DFT results

DFT-LDA gives Co₁₀TiAl [Imm2] (remark: doubtful: it includes the strain energy of another functional's geometry) a Co₅Al–Co₅Ti mixing energy (P6̄2m endmembers as reference) of 20.43 meV atom⁻¹.